[DFT-r2SCAN] GeRh₃Sc₂ in R3̄m, #166: ΔEf = -0.93 eV atom⁻¹
[DFT-PBEsol] AuTa in P4/nmm, #129, 2/2 SL: ΔEf = -0.10 eV atom⁻¹
[rVV10] Al₆As₄GaN₃ in R3m, #160: ΔEf = -0.44 eV atom⁻¹
[DFT-HSE06] Rh₃Ti₅ in Im3̄m, #229 (remark: doubtful: it includes the strain energy of another functional's geometry): ΔEf = -0.71 eV atom⁻¹
[MACE-MPA-0 (machine-learned potential)] BaCaO₆Ti₂ in R3, #146: ΔEf = -3.19 eV atom⁻¹
[DFT-PBEsol] AsPtSr in P6̄m2, #187: ΔEf = -1.01 eV atom⁻¹
[DFT-HSE06] Cr₃N₄Ti in Pm3̄m, #221 (remark: not the ground state): ΔEf = -1.01 eV atom⁻¹
[SCAN+rVV10] Cl₂O₂W in Pmc2₁, #26: ΔEf = -1.76 eV atom⁻¹; vs measured: Cl2O2W (phase not stated): formation enthalpy -791 kJ/mol (single crystal)
[DFT-PBEsol] Ca₆Mg₂N in Fm3̄m, #225: ΔEf = -0.34 eV atom⁻¹
[SevenNet-0 (machine-learned potential)] CsRbS2 in Imm2: ΔEf = -0.94 eV atom⁻¹
[DFT-PBEsol] CNNbTa in Pmn2₁, #31: ΔEf = -0.95 eV atom⁻¹
[DFT-HSE06] Mg₃N₆Ti₂Zr in C2/m, #12: ΔEf = -1.44 eV atom⁻¹